* AlZnCuY3Mg3 (#174), Sc(Y), 1 in 9: PBEsol ΔE_sub 0.3 eV